Within harmonic transition-state theory on optB88-vdW//rev-vdW-DF2, the bond-breaking step MoO2* → MoO* + O* on oxygen-precovered molybdenum (110), 10.7 O nm⁻² (1.12 nm² cell) (remark: the same calculation in rev-vdW-DF2 missed its lab check on clean surfaces' barriers; the layer rearranges into a higher form than its reference, and a lower one may exist; the layer has a lower arrangement that the search missed; the barrier may be too high, as the path starts above the reactants' lowest state; the saddle has no imaginary mode on a rigid slab; the barrier may be too low, as DFT didn't follow the whole path) is found to have a log10 of the forward rate constant in s⁻¹ at 200 °C of 2.8, a log10 of the forward rate constant in s⁻¹ at 300 °C of 4.4 and a log10 of the forward rate constant in s⁻¹ at 400 °C of 5.5.
CH3C(CH2)CH2_ads → TMM_ads + H_ads on the (0001) face of Ru (tmm: trimethylenemethane) was studied in harmonic transition-state theory on RPBE//rev-vdW-DF2, where its log10 of the forward rate constant in s⁻¹ at 200 °C equals 9.9, its log10 of the forward rate constant in s⁻¹ at 300 °C equals 10.5, its log10 of the forward rate constant in s⁻¹ at 400 °C equals 11.0 and its log10 of the backward rate constant in site⁻¹ s⁻¹ at 300 °C and unit coverages equals 6.6.